- Hf₄SiC₂P (P6̄m2, hexagonal): r²SCAN resistivity at 300 K 37 μΩ cm
- Hf4ZnSnN2 (P-6m2): r²SCAN resistivity at 300 K 30 μΩ cm
- TiIr (Cmmm, orthorhombic): r²SCAN resistivity at 300 K 29 μΩ cm
- Ge3C (R3m), -0.75% uniaxial strain along [11-20]: PBEsol resistivity at 300 K 57 μΩ cm
- HfZrGe2As2 (P4mm): PBEsol resistivity at 300 K 18 μΩ cm
- ZrIrRhIn (I-4m2): r²SCAN resistivity at 300 K 11 μΩ cm
- TiVAlN (P6̄m2, hexagonal), on the lattice of TiTaAlN: PBEsol resistivity at 300 K 51 μΩ cm
- TiTaV₂Ge₂ (P4mm, tetragonal): r²SCAN resistivity at 300 K 24 μΩ cm
- RhCu (P4mm, tetragonal): PBEsol resistivity at 300 K 16 μΩ cm
- Lu₃GeS₂ (P3̄m1, trigonal): PBEsol resistivity at 300 K 34 μΩ cm
- LaCu₃ (R3̄m, rhombohedral): r²SCAN resistivity at 300 K 31 μΩ cm
- NbTi₂C₂N (P3m1, trigonal): r²SCAN resistivity at 300 K 35 μΩ cm